- the gas-phase dissociative electron attachment e⁻ + Te(NH2)(NEtMe) → Te(NH2)⁻ + NEtMe: PBE0-D3(BJ)//ωB97X-D3(BJ) (remark: not checked against measurements) thermodynamic threshold energy at 0 K 0.23 eV
- Pd5AgP (space group P4/mmm): r2SCAN + Boltzmann transport with electron-phonon scattering (remark: this method missed its lab check on Hall coefficients for a constant mean free path) ordinary Hall effect (OHE) coefficient in a weak a-axis magnetic field at 295 K (negative for electrons) -1.63 ×10⁻¹⁰ m³/C, 295 K low-field ordinary Hall coefficient (B along c, electrons negative, holes positive) -0.741 ×10⁻¹⁰ m³/C, direction-averaged initial slope dρ_H/dB of the ordinary Hall resistivity at 295 K (negative if electron-like) -1.33 ×10⁻¹⁰ m³/C, μ_Hall (295 K, e-ph scattering only, from direction-averaged quantities) 14 cm2/V·s
- Mo(110), with half a layer of O in threefold hollows (2×1), surface O atom (bonded to H and 3 Mo; 0.2 Å above the adsorbate-free surface's top heavy atom) beside reacted hexafluoroacetylacetone (enol) (split into C5HF6O2 (on Mo) and H (on O)), coverage 0.89 per nm²: PBEsol ΔSCF on r2SCAN+rVV10 geometries (remark: its lab check passed, but had no case like this; other products may be lower) oxygen 1s electron binding energy below the Fermi level after calibration against a single experimental peak 532.46 eV
- gas-phase reaction MnEt(CO)5 → MnEt(CO)4 + CO: PBE0-D3(BJ) (remark: this method missed its lab check) BDE_298 102.3 kJ mol⁻¹, entropy change of the reaction at 298 K and 1 bar 142 J/(mol K)
- amorphous HfO2 with 6.7 OH per nm², surface Hf atom (bonded to 6 O, and to N of the adsorbate; 3.2 Å below the adsorbate-free surface's top heavy atom) beside intact adsorbed SiMe3(NMe2), coverage 0.84 per nm²: PBEsol ΔSCF on r2SCAN+rVV10 geometries (remark: its lab check passed, but had no case like this; one small patch, and a learned potential made the glass; less sure for a transition metal in a compound) XPS chemical shift of Hf 4f7/2 from the substrate component 0.24 eV
- •C≡Si3 defect near the interface of SiO₂ on polar-face 4H-SiC in model 3, 0.7 Å into the 4H-SiC from interface 2, the C face, (000-1), of 4H-SiC against SiO2, total charge 0, reaction: C• + H2 → C-H + H: r²SCAN (remark: one path at one site in one model; only H's modes are counted; the same calculation in HSE06 missed its lab check) ZPE correction to the forward barrier (H) -0.109 eV, zero-point correction to the forward migration or reaction barrier for ²H -0.077 eV, ΔZPE of the reverse barrier with hydrogen -0.079 eV, ΔE_ZPE,rev (D) -0.056 eV, zero-point energy correction to the reaction energy, with hydrogen -0.030 eV, ZPE(final state) − ZPE(initial state), D isotope -0.021 eV
- InGaZnO₄ (amorphous), In atom (neighbours O at 2.03, 2.04, 2.05 and 2.09 Å; nearest metal Ga at 3.24 Å; 5.73 Å from the defect) at an O vacancy (charge +1; the missing O was bonded to 2 In, 1 Ga and 1 Zn; nearest metals In at 2.0 Å, Zn at 2.2 Å, Ga at 2.3 Å, In at 2.8 Å and Zn at 3.2 Å): r²SCAN (remark: a learned potential made the glass; it may ionize in a larger cell; this form is never the stable one in HSE06) s-orbital spin population in the atom's PAW sphere 0.002 electrons, p component of the local spin magnetization in the PAW sphere 0.000 electrons, d component of the site-projected spin magnetisation (PAW sphere) 0.000 electrons
- amorphous In-Ga-Zn oxide (In:Ga:Zn = 1:4:1), In atom (neighbours O at 2.08, 2.10, 2.13, 2.15 and 2.26 Å; nearest metal Ga at 3.10 Å; 6.3 Å from the defect) at an O vacancy holding one H (charge 0; as H on metal; the missing O was bonded to 3 Ga; nearest metals Ga at 1.8 Å, Ga at 2.0 Å, Ga at 2.3 Å, In at 2.9 Å and Zn at 3.1 Å): HSE06 on r2SCAN geometries (remark: a learned potential made the glass; the structure isn't a minimum in HSE06; this form is never the stable one in HSE06) s-orbital spin population in the atom's PAW sphere 0.002 electrons, p component of the local spin magnetization in the PAW sphere 0.001 electrons, d component of the site-projected spin magnetisation (PAW sphere) 0.000 electrons
- amorphous oxide with a metal composition of In:Ga:Zn = 2:3:1, Ga atom (bonded to 4 O; 3.63 Å from the defect) at interstitial H (charge -1; as H on metal; nearest metals Ga at 1.6 Å, Zn at 1.7 Å, Ga at 2.5 Å, Ga at 3.0 Å and In at 3.0 Å): LAK on r2SCAN geometries (remark: such values missed their lab check; a learned potential made the glass; usually not the lowest form at this charge; includes a lasting rearrangement of the glass) nuclear quadrupole coupling constant C_Q of ⁷¹Ga -13.4 MHz
- homogeneous gas reaction in which IrH(CO)₃ oxidatively adds NH₃ to afford IrH₂(NH₂)(CO)₃: CCSD(T)//ωB97X-D3(BJ) (remark: the same calculation in ωB97M-V missed its lab check on activation energies; its basis overbinds saddles with such heavy atoms, so the barrier is probably too low) activation enthalpy ΔH‡ at 298 K for the singlet pathway from isolated reactants 122.3 kJ mol⁻¹
- Ru(0001), with a full layer of H in fcc hollows, C atom (bonded to 2 H and 2 C; one of 2 alike) of intact adsorbed BuNH2, coverage 0.99 per nm²: PBEsol ΔSCF on r2SCAN+rVV10 geometries (remark: its lab check passed, but had no case like this; the hole is probably overscreened in this small cell) carbon 1s electron binding energy below the Fermi level after calibration against a single experimental peak 284.84 eV
- B–Ga pair (neutral atoms, isolated), lowest electronic state found, spin-unrestricted: scalar-relativistic r2SCAN ⟨S²⟩ at 0.1 Å 0.00, ⟨S²⟩ at 0.125 Å 0.00, ⟨S²⟩ at 0.15 Å 0.00, ⟨S²⟩ at 0.2 Å 0.00, ⟨S²⟩ at 0.25 Å 0.00, ⟨S²⟩ at 0.3 Å 0.00
- the reaction NiCl* → Ni* + Cl* on Ni/Si-terminated NiSi(111): RPBE//rev-vdW-DF2 (remark: this method puts whole depositions too far uphill) Δ_rE for separately adsorbed species -0.22 eV
- OH-terminated α-cristobalite SiO₂(101) bearing 4.9 single Si–OH groups per square nanometer, Al atom (bonded to 4 C) of intact adsorbed Al2Me6, coverage 0.61 per nm²: r2SCAN+rVV10 (remark: partly dissociated, with a bond stretched by over 18%) smallest bonded Al–C distance 1.96 Å, longest Al–C bond length 2.36 Å, height relative to the topmost heavy atom of the surface before adsorption 2.9 Å
- splitting of surface-bound SiH₃Cl into adsorbed SiH₃ and one chlorine adatom on the silicon-terminated (111) face of C54-structure TiSi₂ precovered with 8.8 extra silicon atoms per square nanometer, 1.36 nm² cell: rev-vdW-DF2 TS Si···Cl distance (bond cleavage) 2.37 Å, magnitude of the imaginary frequency at the transition state in the rigid-slab approximation 162 1/cm, q_Bader(ads) at the TS -0.16 e, change in forward activation energy on including zero-point energy -0.02 eV
- amorphous oxide with a metal composition of In:Ga:Zn = 2:1:2, O atom (bonded to 2 In, 1 Ga and 1 Zn at 1.97 to 2.18 Å), defect-free, quenched sample 3: HSE06 on r2SCAN geometries (remark: such values missed their lab check; a learned potential made the glass; the sign means little, as η is near 1) nuclear quadrupole coupling constant C_Q of ¹⁷O -2.14 MHz